Computed values

PtPd<sub>6</sub>Hf in #123 / DFT-r2SCAN (remark: metallic, and in good metals electrons carry most of the heat) / Pugh's ductility index (B/G) 3.00 / longitudinal sound velocity v<sub>L</sub> 4.58 km/s / transverse acoustic velocity 2.20 km/s / Debye velocity 2.47 km/s / characteristic Debye temperature Θ 295 K / minimum phonon thermal conductivity 0.81 W/mK
BaYCu2Ge2 in P-3m1 / DFT-r2SCAN (remark: metallic, and in good metals electrons carry most of the heat) / Pugh's ductility index (B/G) 1.74 / longitudinal sound velocity v<sub>L</sub> 4.38 km/s / transverse acoustic velocity 2.50 km/s / Debye velocity 2.78 km/s / characteristic Debye temperature Θ 294 K / minimum phonon thermal conductivity 0.66 W/mK
Sn<sub>2</sub>PtSr in #63 / DFT-r2SCAN (remark: metallic, and in good metals electrons carry most of the heat) / Pugh's ductility index (B/G) 2.70 / longitudinal sound velocity v<sub>L</sub> 3.54 km/s / transverse acoustic velocity 1.76 km/s / Debye velocity 1.98 km/s / characteristic Debye temperature Θ 198 K / minimum phonon thermal conductivity 0.44 W/mK
C<sub>3</sub>H<sub>6</sub>BiN<sub>9</sub>O in #14 / r2SCAN+rVV10 / Pugh's ductility index (B/G) 2.07 / longitudinal sound velocity v<sub>L</sub> 3.39 km/s / transverse acoustic velocity 1.84 km/s / Debye velocity 2.05 km/s / characteristic Debye temperature Θ 273 K / minimum phonon thermal conductivity 0.79 W/mK
AuRhMg in #8 / DFT-r2SCAN (remark: metallic, and in good metals electrons carry most of the heat) / Pugh's ductility index (B/G) 2.80 / longitudinal sound velocity v<sub>L</sub> 4.29 km/s / transverse acoustic velocity 2.11 km/s / Debye velocity 2.37 km/s / characteristic Debye temperature Θ 281 K / minimum phonon thermal conductivity 0.75 W/mK
PtIrZr<sub>2</sub> in #26 / DFT-r2SCAN (remark: metallic, and in good metals electrons carry most of the heat) / Pugh's ductility index (B/G) 3.76 / longitudinal sound velocity v<sub>L</sub> 4.37 km/s / transverse acoustic velocity 1.94 km/s / Debye velocity 2.18 km/s / characteristic Debye temperature Θ 245 K / minimum phonon thermal conductivity 0.65 W/mK
MgZn2O3 in Immm / DFT-r2SCAN / Pugh's ductility index (B/G) 2.05 / longitudinal sound velocity v<sub>L</sub> 7.19 km/s / transverse acoustic velocity 3.91 km/s / Debye velocity 4.36 km/s / characteristic Debye temperature Θ 611 K / minimum phonon thermal conductivity 1.9 W/mK
Y4ScS5 in I4/mmm / DFT-r2SCAN (remark: metallic, and in good metals electrons carry most of the heat) / Pugh's ductility index (B/G) 2.00 / longitudinal sound velocity v<sub>L</sub> 6.06 km/s / transverse acoustic velocity 3.32 km/s / Debye velocity 3.70 km/s / characteristic Debye temperature Θ 403 K / minimum phonon thermal conductivity 0.94 W/mK